Calculated properties

ordered ZrAuAl0.25Ga0.75 in P-43m, #215 by LDA (remark: doubtful: it includes the strain energy of another functional's geometry) => energy of mixing ΔE_mix (reference states: ZrAuGa and ZrAuAl, both in space group F-43m) -0.170 meV atom⁻¹